DFT results

formula  space group  theory  result
Zr2Pt  No. 62  r2SCAN meta-GGA  ρλ along the worst axis 41.6 ×10⁻¹⁶ Ω m²
La2NiAs  Cmcm  r²SCAN+rVV10  ρλ along the worst axis 173 ×10⁻¹⁶ Ω m²
TiRh3Zn2  No. 123  r2SCAN meta-GGA  ρλ along the worst axis 17.5 ×10⁻¹⁶ Ω m²
Ni6Sn2Si  P-62m  r2SCAN meta-GGA  ρλ along the worst axis 24.2 ×10⁻¹⁶ Ω m²
Mn2Co5Ga3  No. 166  r2SCAN meta-GGA  ρλ along the worst axis 874 ×10⁻¹⁶ Ω m²
Fe3NiIr2  No. 65  r2SCAN meta-GGA  ρλ along the worst axis 20.2 ×10⁻¹⁶ Ω m²
ZrRuSn  No. 129  r2SCAN meta-GGA  ρλ along the worst axis 31.8 ×10⁻¹⁶ Ω m²
SrCdGe  No. 62  r2SCAN meta-GGA  ρλ along the worst axis 229 ×10⁻¹⁶ Ω m²
TaNb2Sn  P4/mmm  r2SCAN meta-GGA  ρλ along the worst axis 17.6 ×10⁻¹⁶ Ω m²
MnCu3Au3  No. 176  r2SCAN meta-GGA  ρλ along the worst axis 16.1 ×10⁻¹⁶ Ω m²
Zr2RhGa3  Cm  r2SCAN meta-GGA  ρλ along the worst axis 22.0 ×10⁻¹⁶ Ω m²
LuNi2Be3  No. 191  r2SCAN meta-GGA  ρλ along the worst axis 11.4 ×10⁻¹⁶ Ω m²
FrYbTe2  No. 166  r²SCAN+rVV10  ρλ along the worst axis 421 ×10⁻¹⁶ Ω m²
BaB2C2  P4/mbm  r2SCAN meta-GGA  ρλ along the worst axis 369 ×10⁻¹⁶ Ω m²
Ca5Sn3O  No. 140  r2SCAN meta-GGA  ρλ along the worst axis 57.6 ×10⁻¹⁶ Ω m²; transport spin polarisation -15 %
Ni2Pd4Cu3  No. 12  r2SCAN meta-GGA  ρλ along the worst axis 15.4 ×10⁻¹⁶ Ω m²; transport spin polarisation 36 %
Co2Ga  Pnma  r2SCAN meta-GGA  ρλ along the worst axis 16.0 ×10⁻¹⁶ Ω m²; transport spin polarisation 87 %
Sn6AsSe3S2  No. 12  r²SCAN+rVV10  ρλ along the worst axis 31.5 ×10⁻¹⁶ Ω m²
Fe2Rh6Pt  C2/m  r2SCAN meta-GGA  ρλ along the worst axis 18.4 ×10⁻¹⁶ Ω m²
SrFeAuP  No. 129  r2SCAN meta-GGA  ρλ along the worst axis 100 ×10⁻¹⁶ Ω m²
Pt2Ga2Bi  No. 139  r2SCAN meta-GGA  ρλ along the worst axis 16.4 ×10⁻¹⁶ Ω m²
ZrNb2Ge2  No. 127  r2SCAN meta-GGA  ρλ along the worst axis 35.5 ×10⁻¹⁶ Ω m²
NaTcRhP2  No. 119  r2SCAN meta-GGA  ρλ along the worst axis 16.6 ×10⁻¹⁶ Ω m²
Mg2Au6Sn  No. 12  r2SCAN meta-GGA  ρλ along the worst axis 14.2 ×10⁻¹⁶ Ω m²